Calculated properties

Q: What does LAK on r²SCAN geometries give for an In atom (bonded to 5 O; 2.82 Å from the defect) at interstitial H (charge -1; as H on metal; nearest metals In at 1.8 Å, Zn at 2.1 Å, In at 2.8 Å, Ga at 3.1 Å and Zn at 3.3 Å) in melt-quenched amorphous InGaZnO<sub>4</sub> (quench rate 270 K/ps) (remark: such values missed their lab check, which had only other elements; a learned potential made the glass; usually not the lowest form at this charge; includes a lasting rearrangement of the glass)?
A: The nuclear quadrupole interaction constant C_Q(¹¹⁵In) is -146 MHz.